When α-V₂O₅ (at a pressure of 0.5 GPa) is calculated with PBE+D3(BJ), the lowest zone-center optical phonon frequency (negative if imaginary) is 67.33 cm⁻¹, the orientationally averaged electronic relative permittivity εr,∞ is 5.692 and the static refractive index n(0) averaged over directions is 2.386. Measurements on V2O5 (Pmmn) at ambient pressure find an electronic permittivity of 4 and a refractive index of 2.42.

When Cu₂La (#191) is calculated with PBEsol, the lowest zone-center optical phonon frequency (negative if imaginary) is 122.4 cm⁻¹.

When KLiTaNbO6 (R3) is calculated with SevenNet-0 (machine-learned potential), the volume per atom is 12.9 Å3/atom.

When ordered Cs₀.₅Rb₀.₅CuHfN₂ (#121) (under biaxial strain of +1% in the (001) plane) is calculated with optB88-vdW, the strain energy is 2.547 meV atom⁻¹ and the half-trace of the in-plane stress tensor (compression negative) is 2.108 GPa.

We ran PBEsol on Li₂AuTi (#123) (in the TiAuCu₂ lattice) and found that its magnetic moment per atom is 0.32 μ_B/atom.

When Al₂GaCu₂ (#156) is calculated with MACE-MPA-0 (machine-learned potential), the incompressibility is 97 GPa.

When Fe2Pt3Pd3 (P4mm) (+2.4% biaxial strain in the (001) plane) is calculated with PBEsol, the out-of-plane strain normal to (001) is -3.056 %.

When TaMoSe4 (P2/m) (at 1.5 GPa) is calculated with rev-vdW-DF2, the distance from selenium to the furthest atom in its first coordination sphere is 2.587 Å and the volume strain εV is -3.233 %.

When SnSi3O8 (Fmm2) (at 1 GPa) is calculated with WC (remark: doubtful), the hole conductivity effective mass (directional harmonic mean) is 1.855 m_e.

We ran PBEsol on ordered Hf₀.₆₂₅Zr₀.₃₇₅N (#8) (-2% [010] uniaxial strain) and found that its distance from zirconium to the furthest atom in its first coordination sphere is 2.309 Å and its average lateral strain is 0.583 %.

When ilmenite-type MnGeO₃ (#148) (ε_biax = +2.4% in the (0001) plane, all other strains zero) is calculated with PBEsol (remark: doubtful), the strain energy is 15.67 meV atom⁻¹.

When Ta₂W (#69) is calculated with PBEsol, the density of states N(E) averaged over approximately EF ± 0.2 eV is 0.912 states/eV per atom and the average electron speed at the Fermi level is 5.686 10⁵ m/s.